First-principles data

When the (001) surface of Pd2SiSb (P21/m) is calculated with r²SCAN, the E<sub>vac</sub> − E<sub>F</sub> is 4.72 eV.
We ran r²SCAN on a (110) slab of SnZnLa<sub>6</sub>N<sub>2</sub> (Fm-3m, #225) and found that its E<sub>vac</sub> − E<sub>F</sub> is 2.18 eV.
We ran r²SCAN on a (101) slab of Pt<sub>2</sub>NiSi<sub>6</sub> (Immm, #71) (no spin) and found that its E<sub>vac</sub> − E<sub>F</sub> is 4.56 eV.
We ran r²SCAN on a (210) slab of Ir<sub>2</sub>Si (Pnma, #62) and found that its E<sub>vac</sub> − E<sub>F</sub> is 5.07 eV.